Simulation summary

Formula, Space group, Theory, Calculated band gap [eV]
CdCoAl4O8, "F-43m, No. 216", HSE06, 4.56
ZrSnPtS6, P-31c, sX-LDA, 1.67